Simulation summary

DFT-r2SCAN predicts that a Zn atom (bonded to 5 O; 3.46 Å from the defect) at interstitial H (charge -1; as H on metal; nearest metals Zn at 1.7 Å, Zn at 1.7 Å, Zn at 1.7 Å, Zn at 3.3 Å and Zn at 3.4 Å) in In-Zn-O in the amorphous phase (In:Zn at. ratio 1:5) (remark: not checked against measurements; a learned potential made the glass; usually not the lowest form at this charge; without the cell's charged background, about 0.2 eV higher per unit of positive charge; with the core hole its sign may differ) has an initial-state ΔBE(Zn 1s) vs. the Zn mean in the defect-free film of 0.00 eV and an initial-state ΔBE(Zn 1s) vs. the same atom without the defect of 0.07 eV.